Computed values

compound & symmetry & theory & remark & enthalpy of formation [eV atom⁻¹] & experiment \\
\hline
In2GaAs3 & P3m1 & PET-OMAD-S (machine-learned potential) & - & -0.21 & - \\
Y5V2O12 & C2/m & PBE+U & - & -3.54 & - \\
Co$_{2}$Nb$_{3}$NiSi$_{3}$ & No. 156 & DFT-LDA & - & -0.41 & - \\
GeMoS$_{2}$Se$_{2}$ & No. 8 & DFT (PBE) & doubtful: it includes the strain energy of another functional's geometry & -0.25 & - \\
HfNbNi$_{6}$ & No. 187 & DFT (PBEsol) & - & -0.43 & - \\
Al$_{10}$MoW & No. 149 & DFT (PBE) & - & -0.20 & - \\
Zn6Te5S & P31m & MACE-MPA-0 (machine-learned potential) & - & -0.54 & - \\
BeCo2Ge & Fm-3m & MACE-MPA-0 (machine-learned potential) & - & -0.31 & - \\
Se$_{3}$W & No. 74 & DFT (r2SCAN) & doubtful: it includes the strain energy of another functional's geometry & -0.10 & - \\
MoNb$_{2}$Si$_{8}$V & No. 123 & DFT (r2SCAN) & doubtful: it includes the strain energy of another functional's geometry & -0.40 & - \\
O$_{6}$SnSrTi$_{2}$ & No. 99 & MACE-MPA-0+D3(BJ) (machine-learned potential) & doubtful: it relaxed to a cell whose proportions differ from the given one's by over 8% & -2.92 & - \\
AsGaMg$_{10}$ & No. 38 & SevenNet-l3i5 (machine-learned potential) & doubtful: it relaxed to a cell whose proportions differ from the given one's by over 8% & -0.05 & - \\
Ba2CaCl6 & I4/mmm & DFT (r2SCAN) & doubtful: it includes the strain energy of another functional's geometry & -2.72 & - \\
Br$_{3}$Cl$_{3}$TiZr & No. 157 & vdW-DF-C09 & - & -2.03 & - \\
MoReSe$_{4}$ & No. 187 & rev-vdW-DF2 & - & -0.38 & - \\
GaK$_{8}$NbO$_{8}$ & No. 12 & DFT-LDA & doubtful: it includes the strain energy of another functional's geometry & -1.68 & - \\
Ga$_{2}$Se$_{3}$ & No. 178 & vdW-DF-cx & doubtful: it includes the strain energy of another functional's geometry & -0.56 & Ga2Se3 (cubic, F-43m): formation enthalpy = -408.8 kJ/mol (298 K) \\
Ge$_{7}$Sn$_{3}$ & No. 160 & AM05 & doubtful: it includes the strain energy of another functional's geometry & 0.05 & - \\
rocksalt NZr & - & DFT (PBE) & - & -1.99 & formation enthalpy = -366 kJ/mol, or -1.9 eV/atom (cubic) \\
ZnCr2O4 & I41/amd & DFT (PBE) & - & -1.97 & ZnCr2O4 (Fd-3m): formation enthalpy = -1554 kJ/mol, or -2.3008 eV/atom (298 K) \\
MoRu2Al & Fm-3m & PET-OMat-S (machine-learned potential) & - & -0.31 & - \\
rocksalt CHf & - & DFT (PBE) & - & -0.99 & formation enthalpy = -230.1 kJ/mol (298 K) \\
CaO$_{6}$PbTi$_{2}$ & No. 25 & SevenNet-l3i5 (machine-learned potential) & - & -2.72 & - \\
CdSeTeZn & No. 160 & DFT (r2SCAN) & - & -0.67 & - \\